Calculated properties

compound  space group  theory  remark  result
Nd2Ti2O5S2  I4/mmm  HSE06  4f levels left out  calculated bandgap 2.03 eV
NaAgAs2Te4  C2/m  r2SCAN, of the electrons alone, at long wavelengths  -  linear birefringence 1.794; refractive index n 4.540
Na3Pt2H9  P-3m1  r2SCAN  -  formation energy per atom -0.30 eV/atom
Mg2C  Fm-3m  r2SCAN  -  formation energy per atom 0.16 eV/atom